[DFT-HSE06] tetragonal SrTiO3 (space group I4/mcm), Os on Ti's site, charge +2, spin 1, about C1 symmetry, nucleus: Ti with 6 O at 1.88 to 2.01 Å, 3.94 Å from the atom with the most spin (remark: not checked against measurements; some of the distortion may be the host's own): quadrupole coupling eQVzz/h of ⁴⁷Ti = 9.70 MHz, field-gradient asymmetry η = 0.87
[DD-PBE0 on HSE06 geometries] rutile titanium(IV) oxide (space group #136), point defect Os(Ti), charge 0, spin 1, about D2h symmetry, nucleus: Ti with 6 O at 1.91 to 2.00 Å, 3.59 Å from the atom with the most spin, mean of 4 alike (remark: not checked against measurements): quadrupole coupling eQVzz/h of ⁴⁷Ti = -18.1 MHz
[DD-PBE0 on HSE06 geometries] monoclinic zirconium(IV) oxide, Ti(Zr)–Ge(Zr) center, charge +1, spin 1/2, about C1 symmetry, nucleus: Ti with 7 O at 1.84 to 2.44 Å, part of the defect, 2.02 Å from the atom with the most spin (remark: not checked against measurements; a lower, rearranged state exists; the sign means little, as η is near 1): quadrupole coupling eQVzz/h of ⁴⁷Ti = 25.2 MHz
[r2SCAN on HSE06 geometries] zircon-type hafnium(IV) silicate, V(Si)–Ti(Hf) center, charge -3, spin 1/2, about Cs symmetry, nucleus: Ti with 6 O at 1.75 to 2.39 Å, part of the defect, 3.73 Å from the atom with the most spin (remark: not checked against measurements): quadrupole coupling eQVzz/h of ⁴⁷Ti = -22.5 MHz
[r2SCAN on HSE06 geometries] MgO (space group Fm-3m), B on Mg's site next to Ti on Mg's site, charge 0, spin 3/2, about C1 symmetry, nucleus: Ti with 6 O at 2.08 to 2.26 Å, part of the defect and with the most spin (remark: not checked against measurements; a state with opposed spins is lower; the ground state is unsure): quadrupole coupling eQVzz/h of ⁴⁷Ti = -22.6 MHz
[DD-PBE0 on HSE06 geometries] aluminium nitride, Ti(Al)–Ca(Al) center, charge +1, spin 1/2, about C1 symmetry, nucleus: Ti with 4 N at 1.85 to 1.93 Å, part of the defect, 4.76 Å from the atom with the most spin (remark: not checked against measurements; the sign means little, as η is near 1): quadrupole coupling eQVzz/h of ⁴⁷Ti = -18.8 MHz
[r2SCAN on HSE06 geometries] hafnium(IV) oxide (space group #29), V(O)–Ti(Hf) center, charge +1, spin 1/2, on the O site with 4 Hf at a mean 2.18 Å, about C1 symmetry, nucleus: Ti with 6 O at 1.91 to 2.30 Å, part of the defect and with the most spin (remark: not checked against measurements; the electron may be partly the host's own): quadrupole coupling eQVzz/h of ⁴⁷Ti = -7.86 MHz